molybdenum mononitride (MoN) (Pnma), carbon interstitial migration, equilibrium site C in place of an ejected N, saddle of highest energy on the (100) in-plane path, C with 2 nearest N; r²SCAN; shortest C-N distance 1.43 Å; distance of C from the nearest ideal Mo site 1.38 Å; length of C's hop 1.81 Å